1. gaseous CF3CHO, name: trifluoroacetaldehyde: binary-encounter-Bethe (BEB) theory on G0W0 levels//ωB97X-D3(BJ) (remark: not checked against measurements) ionization rate constant K_iz for Maxwellian electrons at T_e = 2 eV 3.4e-17 m³/s, ionization rate constant K_iz for Maxwellian electrons at T_e = 3 eV 4.3e-16 m³/s, ionization rate constant K_iz for Maxwellian electrons at T_e = 5 eV 4.4e-15 m³/s, ionization rate constant K_iz for Maxwellian electrons at T_e = 10 eV 3.4e-14 m³/s
2. gaseous In(tBu)2, name: bis(tert-butyl)indium: binary-encounter-Bethe (BEB) theory on G0W0 levels//ωB97X-D3(BJ) (remark: not checked against measurements) ionization rate constant K_iz for Maxwellian electrons at T_e = 2 eV 1.6e-15 m³/s, ionization rate constant K_iz for Maxwellian electrons at T_e = 3 eV 9e-15 m³/s, ionization rate constant K_iz for Maxwellian electrons at T_e = 5 eV 4.7e-14 m³/s, ionization rate constant K_iz for Maxwellian electrons at T_e = 10 eV 2.2e-13 m³/s
3. gaseous GaHEt, name: ethylhydridogallium: binary-encounter-Bethe (BEB) theory on G0W0 levels//ωB97X-D3(BJ) (remark: not checked against measurements) ionization rate constant K_iz for Maxwellian electrons at T_e = 2 eV 5.9e-16 m³/s, ionization rate constant K_iz for Maxwellian electrons at T_e = 3 eV 3.4e-15 m³/s, ionization rate constant K_iz for Maxwellian electrons at T_e = 5 eV 1.8e-14 m³/s, ionization rate constant K_iz for Maxwellian electrons at T_e = 10 eV 8e-14 m³/s
4. gaseous Zr(SiH3)(OMe)3, name: trimethoxo(silyl)zirconium: binary-encounter-Bethe (BEB) theory on G0W0 levels//ωB97X-D3(BJ) (remark: not checked against measurements) ionization rate constant K_iz for Maxwellian electrons at T_e = 2 eV 8.5e-16 m³/s, ionization rate constant K_iz for Maxwellian electrons at T_e = 3 eV 6.1e-15 m³/s, ionization rate constant K_iz for Maxwellian electrons at T_e = 5 eV 3.6e-14 m³/s, ionization rate constant K_iz for Maxwellian electrons at T_e = 10 eV 1.8e-13 m³/s
5. gaseous GeH2Cl2, name: dichlorogermane: binary-encounter-Bethe (BEB) theory on G0W0 levels//ωB97X-D3(BJ) (remark: not checked against measurements) ionization rate constant K_iz for Maxwellian electrons at T_e = 2 eV 1.8e-16 m³/s, ionization rate constant K_iz for Maxwellian electrons at T_e = 3 eV 1.9e-15 m³/s, ionization rate constant K_iz for Maxwellian electrons at T_e = 5 eV 1.4e-14 m³/s, ionization rate constant K_iz for Maxwellian electrons at T_e = 10 eV 7.7e-14 m³/s
6. gaseous BH(AsH3), name: (arsine)hydridoboron: binary-encounter-Bethe (BEB) theory on G0W0 levels//ωB97X-D3(BJ) (remark: not checked against measurements; a ground state's spin is unsure; a species has a lower, rearranged form) ionization rate constant K_iz for Maxwellian electrons at T_e = 2 eV 8.9e-16 m³/s, ionization rate constant K_iz for Maxwellian electrons at T_e = 3 eV 4.5e-15 m³/s, ionization rate constant K_iz for Maxwellian electrons at T_e = 5 eV 2e-14 m³/s, ionization rate constant K_iz for Maxwellian electrons at T_e = 10 eV 7.8e-14 m³/s
7. gaseous FeBr2(CO)2, name: dibromodicarbonyliron: binary-encounter-Bethe (BEB) theory on G0W0 levels//ωB97X-D3(BJ) (remark: not checked against measurements) ionization rate constant K_iz for Maxwellian electrons at T_e = 2 eV 5.6e-16 m³/s, ionization rate constant K_iz for Maxwellian electrons at T_e = 3 eV 4.3e-15 m³/s, ionization rate constant K_iz for Maxwellian electrons at T_e = 5 eV 2.6e-14 m³/s, ionization rate constant K_iz for Maxwellian electrons at T_e = 10 eV 1.2e-13 m³/s
8. gaseous TiCl4(NH3), name: amminetetrachlorotitanium: binary-encounter-Bethe (BEB) theory on G0W0 levels//ωB97X-D3(BJ) (remark: not checked against measurements) ionization rate constant K_iz for Maxwellian electrons at T_e = 2 eV 4.1e-16 m³/s, ionization rate constant K_iz for Maxwellian electrons at T_e = 3 eV 3.9e-15 m³/s, ionization rate constant K_iz for Maxwellian electrons at T_e = 5 eV 2.8e-14 m³/s, ionization rate constant K_iz for Maxwellian electrons at T_e = 10 eV 1.5e-13 m³/s
9. gaseous WMe3, name: trimethyltungsten: binary-encounter-Bethe (BEB) theory on G0W0 levels//ωB97X-D3(BJ) (remark: not checked against measurements) ionization rate constant K_iz for Maxwellian electrons at T_e = 2 eV 1.2e-15 m³/s, ionization rate constant K_iz for Maxwellian electrons at T_e = 3 eV 6.7e-15 m³/s, ionization rate constant K_iz for Maxwellian electrons at T_e = 5 eV 3.4e-14 m³/s, ionization rate constant K_iz for Maxwellian electrons at T_e = 10 eV 1.5e-13 m³/s
10. gaseous IF, name: iodine monofluoride: binary-encounter-Bethe (BEB) theory on G0W0 levels//ωB97X-D3(BJ) (remark: not checked against measurements) ionization rate constant K_iz for Maxwellian electrons at T_e = 2 eV 1.7e-16 m³/s, ionization rate constant K_iz for Maxwellian electrons at T_e = 3 eV 1.4e-15 m³/s, ionization rate constant K_iz for Maxwellian electrons at T_e = 5 eV 8.8e-15 m³/s, ionization rate constant K_iz for Maxwellian electrons at T_e = 10 eV 4.3e-14 m³/s
11. gaseous Ta(NtBu), name: (tert-butylimido)tantalum: binary-encounter-Bethe (BEB) theory on G0W0 levels//ωB97X-D3(BJ) (remark: not checked against measurements) ionization rate constant K_iz for Maxwellian electrons at T_e = 2 eV 2.1e-15 m³/s, ionization rate constant K_iz for Maxwellian electrons at T_e = 3 eV 1e-14 m³/s, ionization rate constant K_iz for Maxwellian electrons at T_e = 5 eV 4.6e-14 m³/s, ionization rate constant K_iz for Maxwellian electrons at T_e = 10 eV 1.8e-13 m³/s
12. gaseous MgCp(NHtBu), name: (tert-butylamido)(cyclopentadienyl)magnesium: binary-encounter-Bethe (BEB) theory on G0W0 levels//ωB97X-D3(BJ) (remark: not checked against measurements) ionization rate constant K_iz for Maxwellian electrons at T_e = 2 eV 1.3e-15 m³/s, ionization rate constant K_iz for Maxwellian electrons at T_e = 3 eV 8.2e-15 m³/s, ionization rate constant K_iz for Maxwellian electrons at T_e = 5 eV 4.6e-14 m³/s, ionization rate constant K_iz for Maxwellian electrons at T_e = 10 eV 2.2e-13 m³/s
13. gaseous CrCpF, name: (cyclopentadienyl)fluorochromium: binary-encounter-Bethe (BEB) theory on Hartree-Fock orbitals with an ωB97M-V threshold (remark: not checked against measurements) ionization rate constant K_iz for Maxwellian electrons at T_e = 2 eV 5.6e-16 m³/s, ionization rate constant K_iz for Maxwellian electrons at T_e = 3 eV 3.4e-15 m³/s, ionization rate constant K_iz for Maxwellian electrons at T_e = 5 eV 1.9e-14 m³/s, ionization rate constant K_iz for Maxwellian electrons at T_e = 10 eV 9.4e-14 m³/s
14. gaseous InMe(OMe), name: methoxo(methyl)indium: binary-encounter-Bethe (BEB) theory on G0W0 levels//ωB97X-D3(BJ) (remark: not checked against measurements) ionization rate constant K_iz for Maxwellian electrons at T_e = 2 eV 5.8e-16 m³/s, ionization rate constant K_iz for Maxwellian electrons at T_e = 3 eV 3.7e-15 m³/s, ionization rate constant K_iz for Maxwellian electrons at T_e = 5 eV 2e-14 m³/s, ionization rate constant K_iz for Maxwellian electrons at T_e = 10 eV 9.4e-14 m³/s
15. gaseous W(OMe)2, name: dimethoxotungsten: binary-encounter-Bethe (BEB) theory on G0W0 levels//ωB97X-D3(BJ) (remark: not checked against measurements; a ground state's spin is unsure) ionization rate constant K_iz for Maxwellian electrons at T_e = 2 eV 2e-15 m³/s, ionization rate constant K_iz for Maxwellian electrons at T_e = 3 eV 8.9e-15 m³/s, ionization rate constant K_iz for Maxwellian electrons at T_e = 5 eV 3.7e-14 m³/s, ionization rate constant K_iz for Maxwellian electrons at T_e = 10 eV 1.4e-13 m³/s
16. gaseous GeCl2(NMe2)2, name: dichlorobis(dimethylamino)germane: binary-encounter-Bethe (BEB) theory on G0W0 levels//ωB97X-D3(BJ) (remark: not checked against measurements) ionization rate constant K_iz for Maxwellian electrons at T_e = 2 eV 6.3e-16 m³/s, ionization rate constant K_iz for Maxwellian electrons at T_e = 3 eV 5.2e-15 m³/s, ionization rate constant K_iz for Maxwellian electrons at T_e = 5 eV 3.5e-14 m³/s, ionization rate constant K_iz for Maxwellian electrons at T_e = 10 eV 1.8e-13 m³/s